Calculated properties

formula & symmetry & system & functional & remark & valence band maximum below the vacuum level [eV] \\
\hline
GeNiZr & Pnma, orthorhombic & (010)-oriented surface, 3.9-Å-thick slab & HSE06 & - & 4.52 \\
CdO3Pb & R-3, rhombohedral & (10-11)-oriented surface, 9.3-Å-thick slab & HSE06 & - & 7.40 \\
Hf3S2Se6Ti & C2/m, monoclinic & two-dimensional crystal, 2 monolayers & optPBE-vdW & - & 5.68 \\
Mo2SSeTe2 & Cm & sheet, 1 layer & HSE06+D3 & doubtful & 5.50 \\
I2Mg2Se & P-3m1, trigonal & two-dimensional crystal, 1L & SCAN+rVV10 & - & 6.45 \\
PtS2 & P63mc, hexagonal & two-dimensional crystal, 2 monolayers & TASK & doubtful & 6.17 \\
WMo4Se10 & Cm & sheet, 1 layer & r2SCAN+SOC & - & 5.37 \\
F6KSb & Fm-3m, cubic & (001)-oriented surface, 4.5-Å-thick slab & HSE06@PBE & - & 11.27 \\